Computed values

With PBEsol ΔSCF on r²SCAN+rVV10 geometries, we obtain for a surface Ru atom (bonded to 9 Ru, and to C of the adsorbate; level with the adsorbate-free surface's top heavy atom) beside intact adsorbed benzaldehyde on uncovered (0001) face of ruthenium (coverage 0.99 per nm²) (remark: its lab check passed, but had no case like this) a binding energy of the Ru 3d5/2 photoemission line (zero at the Fermi level, calibrated using one measured line) of 279.73 eV and a ΔE_B(Ru 3d5/2) relative to the substrate line of -0.27 eV.